According to PBE, $\mathrm{P_{C}}$ (3-fold site) in WSiC$_2$ in No. 160 (P doping level: 25%) has a lattice parameter a of 3.176 Å, a unit-cell parameter c of 18.00 Å, a mean distance between the dopant and its 3 nearest neighbours of 2.204 Å and an atomic volume change ΔΩ/Ω$_0$ of 11.27 %.
Experimentally, AlN (P63mc) has a = 3.112 Å (wurtzite). According to PBEsol, 2H-AlN has a lattice parameter a of 3.114 Å and a unit-cell parameter c of 4.984 Å.
According to PBEsol, $\mathrm{Sb_{Zn}}$ in indium gallium zinc oxide InGaZnO$_4$ in No. 160 (1 in every 4 substituted) has a lattice parameter a of 3.343 Å, a unit-cell parameter c of 26.50 Å, a mean distance between the dopant and its 4 nearest neighbours of 2.194 Å and an atomic volume change ΔΩ/Ω$_0$ of 4.826 %.
According to PBE, the hafnium tin oxide HfSn$_3$O$_8$ in No. 10 has a lattice parameter a of 4.838 Å, a b of 3.231 Å, a unit-cell parameter c of 9.671 Å and a conventional-cell β of 90.22 °.
At the PBE level, the zirconium gallium aluminum carbide Zr$_4$GaAlC$_2$ in No. 187 shows a lattice parameter a of 3.327 Å and a unit-cell parameter c of 14.44 Å.
According to PBE, HfTiS4 in Pc has a lattice parameter a of 6.032 Å, a b of 6.187 Å, a unit-cell parameter c of 6.290 Å, a density of 5.088 g/cm^3, an average distance from each atom to its closest neighbor of 2.457 Å and a conventional-cell β of 99.67 °.
At the PBE level, $\mathrm{As_{C}}$ (site 4 of 4) in SnSi$_5$C$_4$Ge$_2$ in No. 156 (1 in every 12 substituted) shows a lattice parameter a of 3.470 Å, a unit-cell parameter c of 17.49 Å, a mean distance between the dopant and its 4 nearest neighbours of 2.395 Å and an atomic volume change ΔΩ/Ω$_0$ of 4.617 %.
At the PBE level, ZnCdSSe in No. 25 shows a lattice parameter a of 4.069 Å, a b of 4.116 Å and a unit-cell parameter c of 5.872 Å.